Computed values

optB88-vdW predicts that NiCu5 (010) in Cmmm (15.9 Å thin film) has a density of states within about 0.2 eV of the Fermi level of 0.369 states/eV per atom.

rSCAN gives body-centered cubic Ta a density of states within about 0.2 eV of the Fermi level of 1.282 states/eV per atom and a mean Fermi velocity of 6.058 10⁵ m/s.

LDA gives a (111) film of LiZn (about 11 Å thick, with Au for the outermost Li) a density of states within about 0.2 eV of the Fermi level of 0.309 states/eV per atom.

AM05 gives B31 NiSi (001) (8.4 Å thin film) a density of states within about 0.2 eV of the Fermi level of 0.471 states/eV per atom.

GGA-PBEsol gives MnFe2Ni3 (110) in Pmmm (8.1 Å thin film) a density of states within about 0.2 eV of the Fermi level of 0.871 states/eV per atom, a spin polarisation near the Fermi level of -42.17 % and a largest spin moment on one atom of 3.440 μB.

WC gives a (100) thin film of RhGe (roughly 9 Å in thickness, outermost Ge sites occupied by As) a density of states within about 0.2 eV of the Fermi level of 0.621 states/eV per atom.

GGA-PBEsol gives alpha-Ti (10-10) in P6_3/mmc (10.1 Å thin film) a density of states within about 0.2 eV of the Fermi level of 1.605 states/eV per atom.

LDA gives NiAs-type SnCu (10-10) (10.6 Å thin film) a density of states within about 0.2 eV of the Fermi level of 0.468 states/eV per atom.

GGA-PBEsol predicts that AuCu3-type ScIn3 in Pm-3m has a density of states within about 0.2 eV of the Fermi level of 0.515 states/eV per atom.

rev-vdW-DF2 gives a two-dimensional crystal of 3R-NbS2 in R3m (number of layers: 3) a density of states within about 0.2 eV of the Fermi level of 0.872 states/eV per atom.

r²SCAN predicts that a (110) film of TiFe (about 12 Å thick) has a density of states within about 0.2 eV of the Fermi level of 0.568 states/eV per atom.

r²SCAN predicts that Ta2MoCN2 (010) in Amm2 (9.1 Å thin film) has a density of states within about 0.2 eV of the Fermi level of 0.510 states/eV per atom.